Simulation summary

TiCoRuAl intermetallic [F-43m] by r²SCAN (remark: may be too low, without LO-TO splitting) → largest phonon frequency in the Brillouin zone 428 cm-1
strontium lanthanum gallate [I4mm] by r²SCAN → volume per atom 13.3 Å3/atom
C6H5NO7PbS [P-1], holes by HSE06 + SOC → thermopower at room temperature for a doping level of 1e+18 cm⁻³ 628 μV K⁻¹, thermopower at room temperature for a doping level of 1e+19 cm⁻³ 430 μV K⁻¹, thermopower at room temperature for a doping level of 1e+20 cm⁻³ 236 μV K⁻¹, thermopower at room temperature for a doping level of 1e+21 cm⁻³ 66 μV K⁻¹
C4H8Cl3MnN [Cmc21] by r²SCAN+rVV10 and HSE06 (remark: has imaginary modes) → electronic dielectric constant 2.77, refraction index 1.66, refractive index anisotropy (Δn) 0.122, normal-incidence reflectance below the band gap 0.062, αe 17.6 Å³ per formula unit, highest infrared-active longitudinal optical mode frequency 3390 cm-1